PET-OMAD-S (machine-learned potential) gives Au5In [P4/mmm] a ΔH$_f$ of -0.06 eV atom⁻¹.
PBEsol gives trigonal BaCa$_2$SrTaNbO$_9$ [#156] a ΔH$_f$ of -2.94 eV atom⁻¹.
PBEsol gives hexagonal CuTiSn [#186] a ΔH$_f$ of -0.29 eV atom⁻¹.
r2SCAN predicts that hexagonal Mg$_4$Pd$_2$SnGe [#187] has a ΔH$_f$ of -0.43 eV atom⁻¹.
r2SCAN predicts that tetragonal Sn$_4$PbGeSi$_2$ [#82] has a ΔH$_f$ of 0.14 eV atom⁻¹.
vdW-DF2 gives monoclinic LaCoAl [#12] (remark: doubtful: it includes the strain energy of another functional's geometry) a ΔH$_f$ of -0.34 eV atom⁻¹.
r2SCAN+rVV10 predicts that orthorhombic YPtAg [#63] has a ΔH$_f$ of -0.87 eV atom⁻¹.
LDA predicts that tetragonal VNi [#123] has a ΔH$_f$ of -0.22 eV atom⁻¹.
r2SCAN gives tetragonal Mg$_4$RhAg [#123] a ΔH$_f$ of -0.29 eV atom⁻¹.
PBEsol gives orthorhombic La$_2$CuOsSi$_6$ [#38] a ΔH$_f$ of -0.62 eV atom⁻¹.
PBEsol predicts that tetragonal HfZr$_2$Au [#123] has a ΔH$_f$ of -0.34 eV atom⁻¹.
r2SCAN+rVV10 predicts that orthorhombic Fe$_6$MnPdB$_4$ [#38] has a ΔH$_f$ of -0.19 eV atom⁻¹.